DFT results

## beta-Ga₂O₃ (C2/m), oxygen self-interstitial, q = +1, S = 1/2, approximately C1 symmetry
PBEsol on HSE06 geometries results
net spin on all the Ga atoms: 0.00 electrons
net spin on all the O atoms: 1.00 electrons

## ZnGaInO₄ (P2/m), complex formed by oxygen-site nitrogen and a zinc antisite on the gallium site, row-wise ordering of Ga and Zn, pseudo-Cs defect with charge q = +1 and electron spin S = 1/2, O lattice site with a coordination shell of 2 Ga and 2 Zn at ⟨d⟩ = 1.99 Å
DD-PBE0 on HSE06 geometries results
remark: this charge is never the stable one
net spin on all the Ga atoms: 0.00 electrons
net spin on all the In atoms: 0.00 electrons
net spin on all the N atoms: 0.54 electrons
net spin on all the O atoms: 0.40 electrons
net spin on all the Zn atoms: 0.06 electrons

## GaN, gallium–nitrogen divacancy, q = -1, S = 1/2, approximately C1 symmetry
DD-PBE0 on HSE06 geometries results
net spin on all the Ga atoms: -0.01 electrons
net spin on all the N atoms: 1.01 electrons

## zinc-blende GaP (F-43m), vacancy of Ga, charge 0, spin 3/2, about Td symmetry
DD-PBE0 on HSE06 geometries results
net spin on all the Ga atoms: 0.29 electrons
net spin on all the P atoms: 2.71 electrons